First-principles data

Si2N2ICl in #7 was studied in PBE, where its theoretical E_gap equals 3.58 eV. HgSO4 in #31 was studied in r2SCANh, where its theoretical min. direct gap equals 3.45 eV, its ρ equals 6.44 g/cm³ and its energy relative to competing phases equals -69 meV atom⁻¹. Experiment gives it a density of 6.47 g/cm³ (rhombic, 293 K). Within r2SCAN+rVV10, NaSrBi6 in #225 is found to have a total magnetic moment per atom of 0.00 Bohr magnetons per atom. KCuMoS4 in #125 was studied in r2SCAN, where its heat of formation equals -0.83 eV/atom.